Simulation summary

With PBE, we obtain for Cs2CuAsI6 (Fm-3m, #225) a density of 4.947 g/cm³, a mean distance to the nearest neighbour of 3.127 Å, a lattice constant a of 11.61 Å and a mean distance from the I site to its 2 nearest neighbours of 2.903 Å.
With PBE, we obtain for In4PAsSb2 (R3m, #160) a volume of 32.7 Å³ per atom.
With GFN1-xTB (tight binding), we obtain for PbSi3C2Ge2 (Pmm2) a density of states within about 0.2 eV of the Fermi level of 0.248 states/eV per atom.
Calculations on IrCu2Al3 (P4/mmm, #123) with PET-OMat-S (machine-learned potential) yield a bulk modulus of 147 GPa.
With PBE, we obtain for LiCuS (P-42m, #111) an energy of formation of -0.72 eV per atom.
Calculations on TiWSi4 (F222, #22) ((001) in-plane biaxial strain of +0.8%) with PBE yield a computed band gap of 0.00 eV.
Calculations on ThCr2Si2-type BaRh2As2 (uniaxial strain ∥ [100]: +2%, transverse dimensions constant) with r²SCAN yield a computed band gap of 0.00 eV.
With PBE, we obtain for a free-standing 2D crystal of Sb2Se2Te (strained -3% along both in-plane axes) an ionization potential of 5.29 eV.